{"formula": "a-SiO₂ surface at a coverage of 4.1 OH/nm²", "case": "band of the Si-O stretch of OH bonded to Si (the higher in wavenumber of 2 such; one mode per cell) at the reacting site before the step O-H* + O-HfCl3* → (O)2HfCl2* + HCl (earlier: HfCl4 binds at O-H and loses Cl as HCl), 1.5 nm² supercell", "xc": "DFT (PBEsol)", "remark": "not checked against measurements; one small patch, and a learned potential made the glass; rough, from few k-points", "infrared intensity (per cell, summed over both in-plane directions) [km/mol]": 210}